## ordered Mg0.5Cd0.5Mn2Te3 (space group P3m1, #156), same cell size and shape as MgCdZn4Te6
SevenNet-0 (machine-learned potential) results
lowest optical-branch frequency at the BZ center (negative for an imaginary mode): 15.55 1/cm

## Ti4PdHg (space group P4/mmm)
r2SCAN results
lowest optical-branch frequency at the BZ center (negative for an imaginary mode): 78.93 1/cm

## Hf2TaCu (space group P4/mmm)
r2SCAN results
lowest optical-branch frequency at the BZ center (negative for an imaginary mode): 86.34 1/cm

## Ba4O3 (space group P-43m), +2.4% biaxial strain in the (111) plane
HSE06 results
lowest optical-branch frequency at the BZ center (negative for an imaginary mode): 78.13 1/cm